crystal  symmetry  functional  hole mass (harmonic mean over directions) [m_e]
Pb₂CdSnSe₄  R3m, No. 160  r²SCAN  0.251